DFT results

- orthorhombic Al₃As₂Sb [Imm2], (010) face, 6.2 Å slab: revTPSS (remark: doubtful: it includes the strain energy of another functional's geometry) surface energy γ 0.76 J/m^2
- half-Heusler NiScSb, (110) face, 6.4 Å slab: SevenNet-0+D3(BJ) (machine-learned potential) surface energy γ 1.55 J/m^2
- WRh3 [P63/mmc], (0001) surface, 4.3 Å film: DFT-PBEsol surface energy γ 2.62 J/m^2
- PbCdSSe [R3m], (11-20) surface, 6.1 Å film: DFT (LDA) (remark: doubtful: it includes the strain energy of another functional's geometry) surface energy γ 0.54 J/m^2
- trigonal CdHgSTe [P3m1], (11-20) face, 6.6 Å slab: DFT (r2SCAN) surface energy γ 0.17 J/m^2
- trigonal ZnCdSSe [P3m1], (11-20) face, 4.1 Å slab: DFT-PBE surface energy γ 0.23 J/m^2
- Ir2Cu [I4/mcm], (101) surface, 7.1 Å film: PET-OMAD-S (machine-learned potential) surface energy γ 1.46 J/m^2
- NaCrSe2 [R-3m], (11-20) surface, 5.5 Å film: DFT (LDA) surface energy γ 0.87 J/m^2